DFT results

[BEEF-vdW] Hf3Sc2N4 (10-11) (P-3m1, no. 164), 10.8 Å thick layer (remark: doubtful: it includes the strain energy of another functional's geometry): surface energy = 2.23 J/m2
[r2SCAN] Sr3Ca15Bi2Te16 (C2/m), middle pair: shortest distance between the two Bi atoms = 6.299 Å